Crystal & System & Functional & Remark & Reaction enthalpy at 298 K [eV] \\
\hline
reaction MoO2F2(g) + (CH3)2NNH2(g) → Mo(s) + 2 HCN(g) + 2 H2O(g) + 2 HF(g) & - & ωB97M(2) with measured sublimation enthalpies & the same calculation in ωB97M-V missed its lab check & 1.70 \\
reaction Ru(C6H6)(tmm)(g) + 8 O3(g) → Ru(s) + C6H6(g) + 4 CO2(g) + 3 H2(g) + 8 O2(g) & tmm: trimethylenemethane & ωB97M(2) with measured sublimation enthalpies & the same calculation in ωB97M-V missed its lab check & -32.57 \\
reaction 1/2 [RhCl(PF3)2]2(g) + 1/10 Si2H6(g) → Rh(s) + 2 PF3(g) + 1/5 SiCl2(g) + 3/5 HCl(g) & - & ωB97M-V with measured sublimation enthalpies & this method missed its lab check & 0.52 \\